First-principles data

## intermediate complex in the ligand exchange Al(CH3)2Cl + Al(C2H5)3 → Al(C2H5)(CH3)Cl + Al(C2H5)2(CH3) in the gas phase, total spin 0, having both the existing and the new bonds
ωB97X-D3(BJ) results
Al–C distance for the longer bond formed in the reaction: 2.14 Å
Al–C bond order (Mayer) for the longer of the bonds formed in the reaction: 0.61

## product complex of the gas-phase ligand exchange Ir(MeCp)(chd) + Al(CH3)3 → Ir(CH3)(chd) + Al(MeCp)(CH3)2, singlet; chd: 1,3-cyclohexadiene
ωB97X-D3(BJ) results
d(Al–C) for the bond formed by the reaction: 2.19 Å
aluminum-carbon bond order from Mayer analysis for the bond that the reaction forms: 0.70

## transition state of the gas-phase ligand exchange Ni(CH2CHCH2)Cp + Al(CH3)3 → Ni(CH2CHCH2)(CH3) + Al(CH3)2Cp, step 1 of the 2-step path with 2S+1 = 1
ωB97X-D3(BJ) results
d(Al–C) for the bond formed by the reaction: 2.32 Å
aluminum-carbon bond order from Mayer analysis for the bond that the reaction forms: 0.47